First-principles data

YNbO2Se2 (P-4m2) / PBE / formation energy per atom: -1.32 eV per atom
hexagonal copper indium gallium oxide Cu$_2$InGaO$_4$ (No. 187) / BLYP+D3(BJ) / formation energy per atom: -1.25 eV per atom
trigonal Zr$_3$S$_2$Se$_4$ (No. 164) / RPBE (remark: doubtful: it includes the strain energy of another functional's geometry) / formation energy per atom: -1.32 eV per atom
As5DyNi8 (Pmmn) / PBE / formation energy per atom: -0.38 eV per atom
trigonal In$_3$PAs$_2$ (No. 156) / LDA / formation energy per atom: -0.20 eV per atom
tetragonal hafnium tin sulfide HfSnS$_4$ (No. 88) / r2SCAN (remark: doubtful: it includes the strain energy of another functional's geometry) / formation energy per atom: -0.99 eV per atom
orthorhombic iridium cobalt zinc boride Ir$_9$Co$_2$Zn$_6$B$_5$ (No. 25) / PBE / formation energy per atom: -0.21 eV per atom
hexagonal BaTiS$_3$ (No. 194) / r2SCAN / formation energy per atom: -1.95 eV per atom